Simulation summary

Zn₄AuZr [P6/mmm]
functional: r2SCAN meta-GGA
DOS(EF) (with SOC): 0.39 per eV per atom

AgPtPd₆ [P4/mmm]
functional: r2SCAN meta-GGA
DOS(EF) (with SOC): 1.21 per eV per atom

PtCuAl4 [P4/mmm]
functional: r2SCAN meta-GGA
DOS(EF) (with SOC): 0.35 per eV per atom
cohesive energy with SOC: 4.49 eV/atom

WTa₅ [C2/m]
functional: r2SCAN meta-GGA
DOS(EF) (with SOC): 1.06 per eV per atom
cohesive energy with SOC: 7.56 eV/atom